Simulation summary

Within r²SCAN, VMg4O5(001) in I4/m (4.2 Å thick film) (remark: not the ground state) is found to have an IP of 1.93 eV. NbTi3Zr2N6 in Pmm2 was studied in r²SCAN, where its lattice parameter a equals 3.105 Å, its cell parameter along the b axis equals 4.398 Å and its cell length c equals 9.325 Å. Within r²SCAN, a neutral Bi interstitial in BiSrLi in Pnma (24-atom supercell) is found to have a displacement d_max of the most displaced host atom of 2.040 Å. Zn3Cu2Rh2(0001) in R-3m (12.0 Å thick film) was studied in PBEsol, where its average DOS within approximately ±0.2 eV of the Fermi level equals 0.519 states/eV per atom.